HSE06 hybrid DFT run on CsZnScSe₃ [Cmcm] finished: volume = 29 Å³ per atom
a learned potential, on a structure that the potential relaxed and DFT didn't run on NaIn₇Ga₇MoF₃₂ [P1] finished: volume by a learned potential, on a structure that it relaxed and DFT didn't = 14.68 Å³ per atom, formation energy by a learned potential, on a structure that it relaxed and DFT didn't = -2.557 eV per atom, energy above rivals by a learned potential, on a structure that it relaxed and DFT didn't = 56 meV per atom
r2SCAN meta-GGA run on Ti₂Si₂AsTe [P4mm] finished: density = 5.74 g/cm³, energy above competing phases = 52 meV/atom, cohesive energy = 4.62 eV/atom, states at Fermi level = 0.35 per eV per atom
a calculation of effective masses (r²SCAN on HSE06's structure, without spin-orbit coupling) run on In₂(CN₂)₃ [R3̄c] finished: density-of-states mass of the electrons = 0.91 mₑ, density-of-states mass of the holes = 7.25 mₑ, mean hole mass = 2.91 mₑ, electrons' least distance to the next band, among the states near their edge = 1.15 eV, electron mass in the lightest direction = 0.42 mₑ, electron mass in the heaviest direction = 1.37 mₑ